Simulation summary

β-SeO2 (Pmc21), +0.8% biaxial strain in the (001) plane
functional: rVV10
lowest optical-branch frequency at the BZ center (negative for an imaginary mode): 24.48 cm⁻¹

ordered AlP0.8Sb0.2 (I-4, No. 82)
functional: r2SCAN
mean atomic volume: 22.1 Å3/atom

SnPbGe3Si3 (Pm)
functional: HSE06
frequency of the highest optical mode at Γ in the computed cell: 402.1 cm⁻¹
energy of mixing ΔE_mix (reference states: Sn2Ge3Si3 and Pb2Ge3Si3, both in space group Pm): -0.947 meV per atom

LiCuS (P63/mmc)
functional: LDA
heat of formation: -0.80 eV atom⁻¹

SrMgIn2Zn2 (P-3m1, No. 164)
functional: HSE06
lowest optical-branch frequency at the BZ center (negative for an imaginary mode): 33.18 cm⁻¹

BaZn3Ga (I4mm, No. 107)
functional: PET-OMat-S (machine-learned potential)
isotropic shear modulus μ (Hill approximation): 18.25 GPa
aggregate Young's modulus Y (VRH): 47.88 GPa
C11: 80.02 GPa
C12: 13.07 GPa
C13: 34.89 GPa
C33: 56.03 GPa

Ca2Cu3Ga (Cm, No. 8)
functional: BEEF-vdW
mean atomic volume: 20.1 Å3/atom

KLa2FeO6 (R-3, No. 148)
functional: r2SCAN
mean atomic volume: 14.1 Å3/atom